{"formula": "H interstitial near the amorphous ZrO2/amorphous Al2O3 interface", "case": "depth of 5.8 Å in amorphous ZrO2 from interface 2, 1 O neighbor(s) in charge state +1, 2 Zr neighbor(s) in charge state -1", "xc": "TASK", "remark": "one site in one model; a metastable level in HSE06; the glass itself may hold the carrier; the H stays a proton, with its electrons on the stack's own atoms; the same calculation in HSE06 missed its lab check", "(+1/0) charge transition level above the VBM of amorphous ZrO2 [eV]": 4.13}